When BiSc2RuO8 in Cmmm, orthorhombic is calculated with r2SCAN meta-GGA, the mean on site force constant (Bi) is 371 N/m, the mean on site force constant (Sc) is 214 N/m, the mean on site force constant (Ru) is 586 N/m and the mean on site force constant (O) is 191 N/m.

We ran r2SCAN meta-GGA on TmCuAs2 in P4/nmm, tetragonal and found that its resistivity at 300 K (a) is 17 μΩ cm and its resistivity at 300 K (c) is 230 μΩ cm.

We ran r2SCAN+rVV10 on Tl3VSe4 in I-43m, cubic and found that its volume is 28.9 Å³/atom.

When holes in the valence band of weberite-type La3TaO7 in Cmcm, orthorhombic is calculated with r2SCAN with spin–orbit coupling, the Seebeck coefficient at 900 K (doping 1e+18 per cm³) is 768 μV/K, the Seebeck coefficient at 900 K (doping 1e+19 per cm³) is 570 μV/K, the Seebeck coefficient at 900 K (doping 1e+20 per cm³) is 372 μV/K and the Seebeck coefficient at 900 K (doping 1e+21 per cm³) is 181 μV/K.